With PET-OMat-S (machine-learned potential), we obtain for Mo1 N2 Ta1 [P-6m2] (remark: without LO-TO splitting) a highest phonon wavenumber at q = 0 (without LO–TO splitting) of 541 cm⁻¹.

Calculations on Mg3N2O8 [P21/c] (-2% uniaxial strain along [001]) with PBE+D3 yield an orientationally averaged effective hole mass (harmonic average) of 6.377 mₑ.

Calculations on SrCeO3 (strontium cerate) [P3m1] with PBE+U yield a volume of 15.7 A^3/atom.

Calculations on Co3 Pd1 [C2/m] with EAM (force field) yield a volume of 12.3 A^3/atom.

Calculations on Bi1 S2 Sb1 [P3m1] (+1.2% equibiaxial strain in (0001)) with PBE+D3(BJ) yield an E_strained − E_unstrained of 1.998 meV per atom and a mean in-plane stress σ∥ (positive = tensile) of 1.073 GPa.

With GFN1-xTB (tight binding), we obtain for fluorite-type cobalt disilicide [Fm-3m] (-0.5% axial strain in the [111] direction) a minimum optical phonon frequency ω_min at the Γ point (imaginary modes negative) of 308.5 cm⁻¹.

Calculations on Al2 Co1 W1 [P4/mmm] with vdW-DF-C09 (remark: doubtful: it includes the strain energy of another functional's geometry) yield a formation energy from the elements of -0.23 eV atom⁻¹.

With r2SCAN meta-GGA, we obtain for Co5 Pt1 Si3 [Amm2] (remark: doubtful) a volume of 11.9 A^3/atom.